Calculated properties

At the GGA-PBEsol level, Al3GaN4 (P-43m) (-2% equibiaxial strain in (001)) shows an energy relative to the unstrained cell of 7.716 meV/atom and a mean in-plane stress, positive in tension of -5.873 GPa.

According to rigid-ion Morse (force field), BST50 (BaSrTi2O6) (Fm-3m) (-0.5% uniaxial strain parallel to [110]) has an energy relative to the unstrained cell of 0.239 meV/atom and a uniaxial stress, positive in tension of -1.231 GPa.

At the GGA-PBEsol level, ZnCdC4N4S4 (I-4) (+2.4% equibiaxial strain in (001)) shows an energy relative to the unstrained cell of 1.164 meV/atom and a mean in-plane stress, positive in tension of 0.388 GPa.

At the PET-OMat-S+D3(BJ) (machine-learned potential) level, Mo2S3Se (P2_1/m) (+2.4% (001) biaxial strain, out-of-plane dimension fixed) shows an energy relative to the unstrained cell of 15.70 meV/atom and a mean in-plane stress, positive in tension of 5.608 GPa.

According to GGA-PBEsol, a sheet of HfZrSe3Te (+0.5% biaxial strain in its plane) has an energy relative to the unstrained cell of 0.389 meV/atom and a mean in-plane stress, positive in tension of 0.354 N/m.

According to SevenNet-0 (machine-learned potential), TaWCN (Pm) (+4.5% equibiaxial strain in (001)) has an energy relative to the unstrained cell of 45.19 meV/atom and a mean in-plane stress, positive in tension of 11.05 GPa.

According to SevenNet-0 (machine-learned potential), MnCu3 (Cmmm) (+1.5% uniaxial strain along [010], other dimensions held) (remark: not the ground state) has an energy relative to the unstrained cell of 1.031 meV/atom and a uniaxial stress, positive in tension of 1.746 GPa.

At the MACE-MPA-0 (machine-learned potential) level, hexagonal rubidium antimonide (ε = -4.5% along [1-100], all other strain components zero) shows an energy relative to the unstrained cell of 5.812 meV/atom and a uniaxial stress, positive in tension of -0.868 GPa.

At the r²SCAN level, TaSi5C6 (P3m1) (-2.4% (11-20) biaxial strain, out-of-plane dimension fixed) (remark: doubtful) shows an energy relative to the unstrained cell of 23.81 meV/atom.

According to LDA, Hg2CdTe3 (Imm2) (+2.4% (001) biaxial strain, out-of-plane dimension fixed) has an energy relative to the unstrained cell of 11.12 meV/atom and a mean in-plane stress, positive in tension of 2.080 GPa.

According to LDA, tetragonal lead titanium oxide (+3% (001) biaxial strain, out-of-plane dimension fixed) has an energy relative to the unstrained cell of 24.16 meV/atom and a mean in-plane stress, positive in tension of 9.834 GPa.

At the GGA-PBE level, Mo5Ta (Cmmm) (+2% (001) biaxial strain, out-of-plane dimension fixed) (remark: doubtful) shows an energy relative to the unstrained cell of 22.02 meV/atom.

At the GFN1-xTB (tight binding) level, hcp elemental silver (-2.4% equibiaxial strain in (0001)) shows an energy relative to the unstrained cell of 10.57 meV/atom and a mean in-plane stress, positive in tension of -4.037 GPa.

At the vdW-DF-C09 level, MoSSe (P-6m2) (+3% (0001) biaxial strain, out-of-plane dimension fixed) shows an energy relative to the unstrained cell of 25.24 meV/atom and a mean in-plane stress, positive in tension of 6.757 GPa.

According to rigid-ion Morse (force field), TiZrLi4Si2O10 (P4mm) (+2.4% equibiaxial strain in (001)) has an energy relative to the unstrained cell of 11.97 meV/atom and a mean in-plane stress, positive in tension of 7.476 GPa.

At the MACE-MPA-0 (machine-learned potential) level, a sheet of SnSSe (+1.2% biaxial strain in its plane) shows an energy relative to the unstrained cell of 2.886 meV/atom and a mean in-plane stress, positive in tension of 0.906 N/m.